Task: estimate the r²SCAN result for tetragonal RbTl2NpF8 (rubidium thallium neptunium fluoride) [I-4m2, no. 119].
Answer: mean atomic volume 18.9 A^3/atom

Task: estimate the r²SCAN+rVV10 result for monoclinic C15H17CuN5O [P2_1, no. 4].
Answer: mean atomic volume 8.9 A^3/atom

Task: estimate the r²SCAN result for TiCuSiAs [P4/nmm].
Answer: mean atomic volume 14.6 A^3/atom

Task: estimate the r²SCAN+U result for huntite-type YCr3B4O12.
Answer: mean atomic volume 9.7 A^3/atom

Q: What does r²SCAN give for tetragonal Pt7InP2 (platinum indium phosphide) [I4/mmm, no. 139]?
A: The mean atomic volume is 15.7 A^3/atom.

Q: What does r²SCAN+rVV10 give for monoclinic RbP11 (rubidium phosphide) [P2_1/m, no. 11]?
A: The mean atomic volume is 23.6 A^3/atom.

Task: estimate the r²SCAN result for tetragonal MgZr4Pd5 intermetallic [P4/mmm, no. 123].
Answer: mean atomic volume 18.1 A^3/atom

Q: What does r²SCAN give for orthorhombic CaMg4Cu2 intermetallic [Cmmm, no. 65]?
A: The mean atomic volume is 21.1 A^3/atom.

Task: estimate the r²SCAN+rVV10 result for monoclinic K2MnCr2Se6 (potassium manganese chromium selenide) [C2/m, no. 12].
Answer: mean atomic volume 24.5 A^3/atom

Task: estimate the r²SCAN result for orthorhombic LaZnSi (lanthanum zinc silicide) [Pmmm, no. 47].
Answer: mean atomic volume 22.5 A^3/atom

Task: estimate the r²SCAN result for orthorhombic K3LiSi4 (potassium lithium silicide) [Pnma, no. 62].
Answer: mean atomic volume 28.5 A^3/atom

Q: What does r²SCAN give for Ba2PbAmO6 [P-1]?
A: The mean atomic volume is 16.2 A^3/atom.